First-principles data

At the DFT-PBEsol level, HfZr2TiN4 (hafnium zirconium titanium nitride) (space group Pmmm, orthorhombic) (remark: without LO-TO splitting) shows an ω_max(Γ) of 586 1/cm.
At the PET-MAD-S 1.6 (machine-learned potential) level, BaMgCu2P2 (space group P-3m1) (-0.5% biaxial strain in the (11-20) plane) shows a lowest ω_opt(Γ) (< 0 if imaginary) of 88.99 1/cm.
At the HISS level, MgCaZn3O5 (magnesium calcium zinc oxide) (space group Imm2, orthorhombic) shows a calculated electronic band gap of 3.98 eV.
According to MACE-MPA-0 (machine-learned potential), HfNbCAl (space group P6_3mc, hexagonal) has a lowest ω_opt(Γ) (< 0 if imaginary) of 58.52 1/cm.
According to DFT-r2SCAN, SrZnOTe (space group P63mc) (-1.5% biaxial strain in the (10-10) plane) has a volume of 23.0 Å^3/atom.
At the mBEEF level, AlB2-type ScB2 (space group P6/mmm) shows an average DOS within approximately ±0.4 eV of the Fermi level of 0.275 states/eV per atom.
At the PBEsol+U level, MnSiO3 (space group R-3) (+0.8% biaxial strain in the (0001) plane) shows a net magnetization of 0.00 μB/atom.
At the DFT-PBEsol level, Sc2In2AlN5 (space group R3m) shows a bulk modulus B_0 of 205 GPa.